Calculated properties

Task: estimate the PBEsol result for Ga2Mn5Ge in I-4m2 (biaxially strained by +2% in the (001) plane, cell otherwise fixed) (remark: not the ground state).
Answer: electronic DOS in a window of about ±0.4 eV centered on the Fermi energy 1.011 states/eV per atom, largest atomic spin magnetic moment 2.717 μB, E_strained − E_unstrained 8.377 meV/atom and mean biaxial stress (tension positive) 5.319 GPa

Q: What does r²SCAN give for Zr12In2BiAs in Fm-3 (remark: doubtful: the average over energy may be far from the value at the Fermi level itself, and can even change the other way)?
A: The electronic DOS in a window of about ±0.4 eV centered on the Fermi energy is 1.087 states/eV per atom.

Q: What does r²SCAN give for Ta3AgAu in Fmm2 (Fmm2 order)?
A: The electronic DOS in a window of about ±0.4 eV centered on the Fermi energy is 0.558 states/eV per atom and the E − E(I4mm ordering) is -2.211 meV/atom.

Q: What does HSE06 give for ZrMoGaC in P3m1?
A: The electronic DOS in a window of about ±0.4 eV centered on the Fermi energy is 0.343 states/eV per atom.

Q: What does LDA give for In6N3PAs2 in P3m1?
A: The electronic DOS in a window of about ±0.4 eV centered on the Fermi energy is 0.124 states/eV per atom.

Task: estimate the r²SCAN result for Bi2SnGa9 in P4/mmm.
Answer: electronic DOS in a window of about ±0.4 eV centered on the Fermi energy 0.412 states/eV per atom

Task: estimate the vdW-DF2 result for Ge5Se6 in R-3m (using the Sn5Se6 cell parameters).
Answer: electronic DOS in a window of about ±0.4 eV centered on the Fermi energy 0.474 states/eV per atom

Task: estimate the LDA result for Pt3CoCa2 in C2/m.
Answer: electronic DOS in a window of about ±0.4 eV centered on the Fermi energy 0.826 states/eV per atom and largest atomic spin magnetic moment 1.032 μB

Q: What does r²SCAN give for LaTeO in Cmce ((001)-plane biaxial strain: +1.5%)?
A: The electronic DOS in a window of about ±0.4 eV centered on the Fermi energy is 0.182 states/eV per atom, the E_strained − E_unstrained is 3.965 meV/atom and the mean biaxial stress (tension positive) is 1.821 GPa.

Task: estimate the MS1 result for μ-Co7Nb6 in R-3m.
Answer: electronic DOS in a window of about ±0.4 eV centered on the Fermi energy 0.881 states/eV per atom, spin polarisation in the vicinity of the Fermi level 12.20 % and largest atomic spin magnetic moment 1.646 μB

Task: estimate the r2SCAN+D3(BJ) result for W3NbS3Se5 in P3m1 ((0001)-plane biaxial strain: +1%).
Answer: electronic DOS in a window of about ±0.4 eV centered on the Fermi energy 0.238 states/eV per atom, E_strained − E_unstrained 2.920 meV/atom and mean biaxial stress (tension positive) 2.465 GPa

Task: estimate the LAK result for Ga2Sr3S6 in I4/mmm.
Answer: electronic DOS in a window of about ±0.4 eV centered on the Fermi energy 0.106 states/eV per atom